DFT results

We ran r²SCAN on As-for-Si substitution at the β-Si3N4(0001)/Si-terminated CoSi2(111) CSL interface (most stable site, solute coverage 1 atom per 0.49 nm², 4:1 coincidence cell, 0° rotation, Si3N4 strained -1.2% and -1.2%) (remark: an idealized interface, with no sites tried inside the Si3N4) and found that its solute-to-nearest-Co distance for the As solute is 2.29 Å, its solute-to-nearest-Si distance for the As solute is 2.75 Å, its atoms-in-molecules (AIM) charge of the As solute atom is -0.22 e and its Voronoi volume VV of solute As is 14.6 Å^3.